HSE06 predicts that polar orthorhombic (Pca21) ZrO$_{2}$ with Ti on 9.38% of the cation sites (0 GPa, Zr$_{29}$Ti$_{3}$O$_{64}$ quasirandom supercell, single configuration, single domain, 1-axis on the long axis, 3-axis on the polarization vector as defined from cubic fluorite) (remark: not checked against measurements) has a second-order elastic constant C11 of 266 GPa, a second-order elastic constant C22 of 388 GPa, a second-order elastic constant C33 of 386 GPa, a second-order elastic constant C23 of 126 GPa, a second-order elastic constant C13 of 71 GPa and a second-order elastic constant C12 of 102 GPa.